Cu2RhSe4 (P2/m), Cl substituting for Se (next to 2 Cu and 2 Rh), 1 in 16 | GAM | density of states N(E) averaged over approximately EF ± 0.4 eV 0.477 states/eV per atom
Pd5Ag2Te (I4mm, tetragonal), neutral vacancy on the Ag sublattice (VAg), 32-atom cell | HSE06 | density of states N(E) averaged over approximately EF ± 0.4 eV 0.314 states/eV per atom